First-principles data

When Cs2AgAlAs2 [P42/m] is calculated with HSE06 with spin-orbit coupling, the theoretical bandgap energy is 1.93 eV.